Simulation summary

HSE06 gives orthorhombic LaBiAl2O6 (space group Imm2, orthorhombic) (-3% [100] uniaxial strain) a longest center-to-vertex distance in the Bi coordination polyhedron of 3.030 Å and an avg. transverse strain εT of 0.619 %.